First-principles data

PbCa2SrTeSe3 [Pm] by r2SCAN50+SOC (remark: doubtful: it includes the strain energy of another functional's geometry) -> mixing energy relative to SrCa2PbTe4 and SrCa2PbSe4 in the P2/m structure 24.91 meV per atom